Calculated properties

| crystal | case | method | carbon–carbon bond distance in the defect centre [Å] |
|---|---|---|---|
| 4H-SiC | Mg replacing Si adjacent to a C self-interstitial (Mg_Si–C_i), polytype 4H, total charge Q = -1, local symmetry Cs | RPBE at r²SCAN's lattice | 1.291 |